Calculated properties

When rutile TiO2 codoped with 1 B_Ti and 1 Ta_Ti per 8 f.u. (lowest-energy configuration found, relaxed to zero stress, space group P1, ideal rutile axes with a ≤ b, single domain at 0 K and constant strain) is calculated with r2SCAN+rVV10 with PBEsol's Born charges and ε∞ (remark: this method missed its lab check; the cell is polar, so this may be a frozen ferroelectric's response; undoped rutile TiO2 comes out much too soft), the smallest principal component of the static permittivity tensor is 62.2, the median eigenvalue of the static permittivity tensor ε_s is 67.8 and the maximum principal static relative permittivity is 156.

We ran r2SCAN+rVV10 with PBEsol's Born charges and ε∞ on CaZrO3 in its perovskite form (0% biaxial strain in the (001) film plane, Pnma symmetry, pseudocubic axes a ≤ b, one domain, cell shape and volume fixed, 0 K) (remark: not checked against measurements) and found that its smallest principal component of the static permittivity tensor is 28.7, its median eigenvalue of the static permittivity tensor ε_s is 29.4 and its maximum principal static relative permittivity is 50.5.

When (Sc, Nb) co-doped SrHfO3 perovskite (1 Sc and 1 Nb on Hf sites per 8 f.u.) (lowest arrangement found, stress-free, space group P-1, pseudocubic axes a ≤ b ≤ c, single domain at 0 K and fixed strain) is calculated with PBEsol (remark: the same calculation in r2SCAN+rVV10 missed its lab check), the smallest principal component of the static permittivity tensor is 33.2, the median eigenvalue of the static permittivity tensor ε_s is 34.7 and the maximum principal static relative permittivity is 39.5.

When SrHfO3 perovskite with 1 Sr on Hf sites and 1 oxygen vacancy per 8 f.u. (minimum-energy configuration among those sampled, fully optimized, P1 symmetry, a ≤ b ≤ c in pseudocubic notation, monodomain, clamped-cell response at 0 K) is calculated with LDA (remark: the same calculation in r2SCAN+rVV10 missed its lab check), the smallest principal component of the static permittivity tensor is 24.8, the median eigenvalue of the static permittivity tensor ε_s is 26.3 and the maximum principal static relative permittivity is 29.5.